Simulation summary

crystal, space group, system, method, remark, density of states within about 0.2 eV of the Fermi energy [states/eV per atom]
(010)-oriented monoclinic Au4Cu5Zn surface, C2/m, 5.8 Å thick layer, r2SCAN, -, 0.327
(100)-oriented orthorhombic Ta3Mo surface, Pmma, 11.5 Å thick layer, optPBE-vdW, -, 1.136
Y2CuGa, -, "(110) film, about 7 Å thick, with In for the outermost Ga", rev-vdW-DF2, doubtful, 0.671
(010)-oriented orthorhombic Mg8Au3Sn2 surface, Cmmm, 13.7 Å thick layer, r²SCAN+D3(BJ), -, 0.476